Within r²SCAN, rhombohedral LiCo₃CrS₅ (No. 166) is found to have a max. atomic moment of 2.74 μB, a spontaneous magnetization of 0.00 T and an energy change from FM to the most stable non-FM ordering of -120 meV per magnetic atom.